compound; symmetry; functional; result
Mg3RhSc4; P4/mmm; r2SCAN; "field gradient Vzz (Rh) -2.43 ×10²¹ V/m²; field gradient's asymmetry (Rh) 0.00"
CaSn2Y; Pmc2_1; r2SCAN; "field gradient Vzz (Ca) -0.41 ×10²¹ V/m²; field gradient's asymmetry (Ca) 0.30; quadrupole coupling size (Ca) 0.406 MHz; highest NQR line (Ca) 0.086 MHz; field gradient Vzz (Y) 1.52 ×10²¹ V/m²; field gradient's asymmetry (Y) 0.94"
F6RaTc; R-3m; r2SCAN; "field gradient Vzz (F) 9.20 ×10²¹ V/m²; field gradient's asymmetry (F) 0.36"
Ba3In4Pd4; I-43m; r2SCAN; "field gradient Vzz (Ba) -19.5 ×10²¹ V/m²; field gradient's asymmetry (Ba) 0.00; quadrupole coupling size (Ba) 111 MHz; highest NQR line (Ba) 55.6 MHz; field gradient Vzz (Pd) -2.70 ×10²¹ V/m²; field gradient's asymmetry (Pd) 0.00"